Simulation summary

Crystal & Symmetry & Method & Result \\
\hline
TiWMoMn & No. 216 & r2SCAN & electrons per atom (filled shells, Mn 3d) 5.8; band centre from the Fermi level (filled shells, Mn 3d) -1.84 eV \\
C$_{20}$H$_{13}$F$_{3}$N$_{2}$O$_{2}$ & No. 2 & r2SCAN+rVV10 & electrons per atom (filled shells, N 2p) 2.7; band centre from the valence band top (filled shells, N 2p) -4.96 eV; electrons per atom (filled shells, F 2p) 5.1; band centre from the valence band top (filled shells, F 2p) -6.36 eV \\
CaIn$_{2}$Sb$_{2}$ & No. 194 & r2SCAN+rVV10 & electrons per atom (filled shells, In 5s) 1.1; band centre from the Fermi level (filled shells, In 5s) -6.35 eV; electrons per atom (filled shells, In 5p) 1.9; electrons per atom (filled shells, Sb 5s) 1.6; band centre from the Fermi level (filled shells, Sb 5s) -9.86 eV; electrons per atom (filled shells, Sb 5p) 4.0 \\
Zr4NiSi & I422 & r2SCAN & electrons per atom (filled shells, Zr 4d) 3.1; band centre from the Fermi level (filled shells, Zr 4d) -1.52 eV; electrons per atom (filled shells, Ni 3d) 8.8; band centre from the Fermi level (filled shells, Ni 3d) -2.27 eV; electrons per atom (filled shells, Si 3p) 3.1; band centre from the Fermi level (filled shells, Si 3p) -2.87 eV \\
MgMn$_{3}$Ru$_{3}$As$_{4}$ & No. 187 & r2SCAN & electrons per atom (filled shells, Mn 3d) 5.6; band centre from the Fermi level (filled shells, Mn 3d) -3.01 eV; electrons per atom (filled shells, Ru 4d) 7.5; band centre from the Fermi level (filled shells, Ru 4d) -2.71 eV; electrons per atom (filled shells, As 4s) 1.6; band centre from the Fermi level (filled shells, As 4s) -12.41 eV \\
C$_{12}$H$_{9}$BrO & No. 9 & r2SCAN+rVV10 & electrons per atom (filled shells, Br 4p) 5.0; band centre from the valence band top (filled shells, Br 4p) -2.44 eV \\
CoNi$_{2}$Ir & No. 10 & r2SCAN & electrons per atom (filled shells, Co 3d) 7.7; band centre from the Fermi level (filled shells, Co 3d) -2.80 eV; electrons per atom (filled shells, Ni 3d) 8.8; band centre from the Fermi level (filled shells, Ni 3d) -2.26 eV; electrons per atom (filled shells, Ir 5d) 8.0; band centre from the Fermi level (filled shells, Ir 5d) -3.76 eV \\
Pb2VO2(SeO3)2Cl & P21 & r2SCAN & electrons per atom (filled shells, Se 4p) 2.1; band centre from the valence band top (filled shells, Se 4p) -4.83 eV; electrons per atom (filled shells, Cl 3p) 5.5; band centre from the valence band top (filled shells, Cl 3p) -1.46 eV; electrons per atom (filled shells, O 2p) 4.8; band centre from the valence band top (filled shells, O 2p) -2.81 eV \\
C$_{7}$H$_{13}$N$_{13}$O$_{5}$ & No. 2 & r2SCAN+rVV10 & electrons per atom (filled shells, C 2p) 2.2; band centre from the valence band top (filled shells, C 2p) -6.15 eV; electrons per atom (filled shells, H 1s) 0.4; band centre from the valence band top (filled shells, H 1s) -7.17 eV; electrons per atom (filled shells, O 2p) 4.8; band centre from the valence band top (filled shells, O 2p) -4.03 eV \\
LaAgOTe & P4/nmm & r2SCAN & electrons per atom (filled shells, Ag 4d) 9.9; band centre from the valence band top (filled shells, Ag 4d) -4.24 eV; electrons per atom (filled shells, La 5d) 1.3; band centre from the valence band top (filled shells, La 5d) -3.81 eV; electrons per atom (filled shells, La 4f) 0.2; band centre from the valence band top (filled shells, La 4f) -2.90 eV \\
CaAg$_{2}$ & No. 191 & r2SCAN & electrons per atom (filled shells, Ag 4d) 9.9; band centre from the Fermi level (filled shells, Ag 4d) -4.95 eV \\
Gd3PuB24 & P4/mmm & r2SCAN & electrons per atom (filled shells, Pu 5f) 5.6; band centre from the Fermi level (filled shells, Pu 5f) -0.82 eV; electrons per atom (filled shells, B 2p) 2.5; band centre from the Fermi level (filled shells, B 2p) -6.04 eV \\
Ba$_{5}$Sn$_{2}$ & No. 72 & r2SCAN & electrons per atom (filled shells, Ba 5p) 6.0; band centre from the Fermi level (filled shells, Ba 5p) -14.52 eV; electrons per atom (filled shells, Sn 5s) 1.7; band centre from the Fermi level (filled shells, Sn 5s) -6.59 eV; electrons per atom (filled shells, Sn 5p) 4.3; band centre from the Fermi level (filled shells, Sn 5p) -1.26 eV \\
Ti$_{4}$Cr$_{2}$C$_{3}$As$_{3}$ & No. 15 & r2SCAN & electrons per atom (filled shells, Ti 3d) 2.9; band centre from the Fermi level (filled shells, Ti 3d) -2.84 eV; electrons per atom (filled shells, Cr 3d) 5.0; band centre from the Fermi level (filled shells, Cr 3d) -2.67 eV; electrons per atom (filled shells, C 2p) 3.4; band centre from the Fermi level (filled shells, C 2p) -3.75 eV \\
Sc$_{5}$P$_{4}$Se & No. 87 & r2SCAN & electrons per atom (filled shells, Sc 3d) 1.8; band centre from the Fermi level (filled shells, Sc 3d) -3.24 eV; electrons per atom (filled shells, P 3p) 4.1; band centre from the Fermi level (filled shells, P 3p) -3.14 eV; electrons per atom (filled shells, Se 4p) 4.7; band centre from the Fermi level (filled shells, Se 4p) -4.64 eV \\
Cs$_{2}$SrV$_{4}$O$_{12}$ & No. 123 & r2SCAN & electrons per atom (filled shells, Cs 5p) 6.0; band centre from the valence band top (filled shells, Cs 5p) -6.02 eV; electrons per atom (filled shells, V 3d) 3.0; band centre from the valence band top (filled shells, V 3d) -3.12 eV; electrons per atom (filled shells, O 2p) 4.8; band centre from the valence band top (filled shells, O 2p) -2.10 eV \\
NbIn & I4/mmm & r2SCAN & electrons per atom (filled shells, Nb 4d) 4.3; band centre from the Fermi level (filled shells, Nb 4d) -1.97 eV; electrons per atom (filled shells, In 5s) 1.1; band centre from the Fermi level (filled shells, In 5s) -5.78 eV; electrons per atom (filled shells, In 5p) 2.0; band centre from the Fermi level (filled shells, In 5p) -2.99 eV \\
Na3Ca2PaO6 & C2/m & r2SCAN & electrons per atom (filled shells, Pa 6d) 1.7; band centre from the valence band top (filled shells, Pa 6d) -2.43 eV; electrons per atom (filled shells, Pa 5f) 1.5; band centre from the valence band top (filled shells, Pa 5f) -1.16 eV; electrons per atom (filled shells, O 2p) 5.0; band centre from the valence band top (filled shells, O 2p) -1.36 eV \\
LaRhZn & No. 62 & r2SCAN & electrons per atom (filled shells, La 5d) 2.4; band centre from the Fermi level (filled shells, La 5d) -2.42 eV; electrons per atom (filled shells, La 4f) 0.2; band centre from the Fermi level (filled shells, La 4f) -1.82 eV; electrons per atom (filled shells, Rh 4d) 8.5; band centre from the Fermi level (filled shells, Rh 4d) -2.28 eV \\
Hf$_{4}$Mn$_{3}$Rh & No. 10 & r2SCAN & electrons per atom (filled shells, Hf 5d) 3.1; band centre from the Fermi level (filled shells, Hf 5d) -2.25 eV; electrons per atom (filled shells, Mn 3d) 5.7; band centre from the Fermi level (filled shells, Mn 3d) -2.44 eV; electrons per atom (filled shells, Rh 4d) 8.3; band centre from the Fermi level (filled shells, Rh 4d) -3.46 eV \\
C13H19NO7 & P21 & r2SCAN+rVV10 & electrons per atom (filled shells, C 2p) 2.6; band centre from the valence band top (filled shells, C 2p) -5.54 eV; electrons per atom (filled shells, H 1s) 0.6; band centre from the valence band top (filled shells, H 1s) -5.61 eV; electrons per atom (filled shells, O 2p) 4.6; band centre from the valence band top (filled shells, O 2p) -3.91 eV \\
YHf$_{3}$Rh$_{4}$ & No. 166 & r2SCAN & electrons per atom (filled shells, Y 4d) 2.0; band centre from the Fermi level (filled shells, Y 4d) -2.07 eV; electrons per atom (filled shells, Hf 5d) 2.8; band centre from the Fermi level (filled shells, Hf 5d) -2.96 eV; electrons per atom (filled shells, Rh 4d) 8.3; band centre from the Fermi level (filled shells, Rh 4d) -2.96 eV \\
Sr$_{2}$Ir$_{3}$PtSi$_{4}$ & No. 115 & r2SCAN & electrons per atom (filled shells, Ir 5d) 8.2; band centre from the Fermi level (filled shells, Ir 5d) -3.32 eV; electrons per atom (filled shells, Pt 5d) 9.0; band centre from the Fermi level (filled shells, Pt 5d) -4.59 eV; electrons per atom (filled shells, Si 3p) 2.9; band centre from the Fermi level (filled shells, Si 3p) -4.11 eV \\
SrMgZn$_{2}$Al$_{2}$ & No. 164 & r2SCAN & electrons per atom (filled shells, Zn 3d) 10; band centre from the Fermi level (filled shells, Zn 3d) -7.65 eV; electrons per atom (filled shells, Al 3p) 3.3; band centre from the Fermi level (filled shells, Al 3p) -2.46 eV \\
Sc2AlB2 & Cmmm & r2SCAN & electrons per atom (filled shells, Sc 3d) 1.9; band centre from the Fermi level (filled shells, Sc 3d) -2.09 eV; electrons per atom (filled shells, Al 3p) 2.3; band centre from the Fermi level (filled shells, Al 3p) -2.56 eV; electrons per atom (filled shells, B 2p) 2.6; band centre from the Fermi level (filled shells, B 2p) -3.37 eV \\
Ca2Ir2Zn3In & Cm & r2SCAN & electrons per atom (filled shells, In 5p) 2.6; band centre from the Fermi level (filled shells, In 5p) -2.96 eV \\
CePtGa & Pnma & r2SCAN & electrons per atom (filled shells, Ga 4s) 1.2; band centre from the Fermi level (filled shells, Ga 4s) -6.47 eV; electrons per atom (filled shells, Ga 4p) 2.0; band centre from the Fermi level (filled shells, Ga 4p) -2.66 eV \\
C$_{12}$H$_{20}$Cl$_{2}$PdS$_{2}$ & No. 2 & r2SCAN+rVV10 & electrons per atom (filled shells, Pd 4d) 8.9; band centre from the valence band top (filled shells, Pd 4d) -1.79 eV; electrons per atom (filled shells, C 2p) 3.2; electrons per atom (filled shells, H 1s) 0.7; band centre from the valence band top (filled shells, H 1s) -5.28 eV; electrons per atom (filled shells, S 3p) 3.9 \\
TlUH2Cl8 & P-1, no. 2 & r2SCAN+rVV10 & electrons per atom (filled shells, H 1s) 0.4; band centre from the valence band top (filled shells, H 1s) -5.74 eV; electrons per atom (filled shells, Cl 3p) 5.2; band centre from the valence band top (filled shells, Cl 3p) -2.29 eV \\
NaAl(SeO$_{4}$)$_{2}$ & No. 12 & r2SCAN & electrons per atom (filled shells, Al 3p) 0.7; band centre from the valence band top (filled shells, Al 3p) -5.78 eV; electrons per atom (filled shells, Se 4p) 1.4; band centre from the valence band top (filled shells, Se 4p) -5.77 eV; electrons per atom (filled shells, O 2p) 4.9; band centre from the valence band top (filled shells, O 2p) -2.58 eV \\
La$_{2}$RhZn$_{4}$Ga$_{3}$ & No. 115 & r2SCAN & electrons per atom (filled shells, La 5d) 2.3; band centre from the Fermi level (filled shells, La 5d) -2.32 eV; electrons per atom (filled shells, La 4f) 0.2; band centre from the Fermi level (filled shells, La 4f) -1.53 eV; electrons per atom (filled shells, Rh 4d) 8.6; band centre from the Fermi level (filled shells, Rh 4d) -2.01 eV \\
CeIr2Si2 & P4/nmm & r2SCAN & electrons per atom (filled shells, Si 3p) 2.7; band centre from the Fermi level (filled shells, Si 3p) -4.09 eV \\